First-principles data

Q: What does PBE give for a Si3CGe2(100) slab (Imm2) (film thickness 3.6 Å)?
A: The average nearest-neighbor distance is 2.000 Å, the extent of the slab's atomic coordinates along the surface normal is 2.900 Å and the minimum nearest-neighbour distance is 1.807 Å.

Q: What does LAK give for neutral V_Nb in NbSiAs (P4/nmm) (24-atom supercell)?
A: The density of states within about 0.4 eV of the Fermi energy is 0.240 states/eV per atom.

Task: estimate the PET-OMAD-S (machine-learned potential) result for Sn4GeC3 (P-43m).
Answer: bulk modulus K 99 GPa

Task: estimate the r²SCAN+D4 result for a 2D form of ordered In0.5Ga0.5S (R3m) (3 monolayers) (remark: doubtful).
Answer: electron affinity 5.00 eV

Q: What does r2SCAN give for ZrSn3O8 (Fmm2) (remark: doubtful: it includes the strain energy of another functional's geometry)?
A: The heat of formation is -1.91 eV per atom.

Task: estimate the PBEsol result for a neutral Si-on-C antisite (next to 2 C and 2 Si) in C3Si (P-4m2) (under +1% of biaxial strain in the (001) plane, 32-atom cell).
Answer: mean outward relaxation of the nearest neighbours around the defect 0.221 Å and greatest distance moved by any host atom 0.256 Å

Q: What does r2SCAN give for a C49 hafnium disilicide(001) slab (Cmcm) (film thickness 9.1 Å)?
A: The density of states within about 0.2 eV of the Fermi energy is 0.270 states/eV per atom.

Q: What does PBEsol give for a (11-20) film of TiN (about 7 Å thick, with Mo for the outermost Ti)?
A: The average nearest-neighbor distance is 2.039 Å, the vertical distance between the top and bottom atoms is 5.482 Å and the nearest-neighbour distance from a substitution site to the rest of the slab is 1.960 Å.